Formula	Case	Functional	Remark	Result
polar o-phase (Pca21) HfO2 (110) film with 8 layers of metal ions and vacuum on both sides	polar axis c, at +1.5% biaxial strain, bare	r2SCAN+rVV10	not checked against measurements	specific surface energy (mean of both faces, relative to the equally strained crystal) 1.98 J m⁻²; total energy minus that of the strain-free bulk P21/c structure 647.8 meV per cation; ΔE_bulk of the parent crystal at the same strain vs. the strain-free m-phase (P21/c) 65.8 meV per cation; magnitude of the vacuum-level offset between the two faces 0.00 eV
a free-standing (-111) film of 5 cation layers cut from monoclinic (P21/c) Hf0.5Zr0.5O2	Hf and Zr in alternate planes, with 6 H2O taken up on each face per 44 Å² cell	LDA on r2SCAN+rVV10 geometries	the same calculation in r2SCAN+rVV10 missed its lab check	specific surface energy (mean of both faces, relative to the crystal and free H2O at 0 K) -1.59 J m⁻²; average adsorption energy E_ads per H2O molecule, referenced to the clean slab (negative if favourable) -1.340 eV
a free-standing (112) film of 8 cation layers cut from tetragonal (P42/nmc) ZrO2	indexed on a 3.6 × 3.6 × 5.2 Å cell, at -3% biaxial strain, bare	LDA on r2SCAN+rVV10 geometries	not checked against measurements; it may have no barrier to the lower form; only metastable	specific surface energy (mean of both faces, relative to the equally strained crystal) 1.77 J m⁻²; total energy minus that of the strain-free bulk P21/c structure 559.2 meV per cation; magnitude of the vacuum-level offset between the two faces 0.00 eV